Simulation summary

At the RPBE//r2SCAN+rVV10 level, the removal of one surface atom as SiCl4(g) on a-Si2N2O with NH2, OH and NH at 1.7, 3.4 and 3.4 per nm² respectively, after adsorption of 6.8 HCl per nm² (1.18 nm² supercell) (remark: not checked against measurements; a rebuilt layer, which a real surface needn't reach; an upper bound; one patch of a glass that a learned potential made; the starting surface has a lower form) shows an E_rem, lowest value among the sites found, any ligands sourced from the surface of 3.18 eV.

According to rev-vdW-DF2, a single Cr atom adsorbed on the Cl-passivated Si(100)-2×1 surface with one Cl per dimer atom (remark: the same calculation in r2SCAN+rVV10 missed its lab check on metal adatoms; the adatom is metastable, as it's lower once it enters or rearranges the surface) has an E_b of the adatom relative to the free atom (negative = bound) of -1.848 eV.